r2SCAN predicts that CaAlGe2 in P-3m1 has a number of electrons in occupied 3p states per Al atom of 1.9, a band center ε_3p − EF of occupied Al states of -5.09 eV, a number of electrons in occupied 4s states per Ge atom of 1.4, a band center ε_4s − EF of occupied Ge states of -9.09 eV, a number of electrons in occupied 4p states per Ge atom of 3.3 and a band center ε_4p − EF of occupied Ge states of -3.27 eV.

r2SCAN gives rhombohedral PdMg16La2 in R3m a mean atoms-in-molecules (AIM) charge on La of 1.17 e and a mean atoms-in-molecules (AIM) charge on Pd of -2.78 e.